According to PET-OMat-S (machine-learned potential), BaSrH3I (space group C2/m) (remark: without LO-TO splitting) has a top zone-centre optical mode of 941 cm-1.

At the DFT (PBEsol) level, Sr3TiAl2O9 (space group P-3m1) (-1% biaxial strain in the (0001) plane) (remark: without LO-TO splitting) shows a top zone-centre optical mode of 769 cm-1.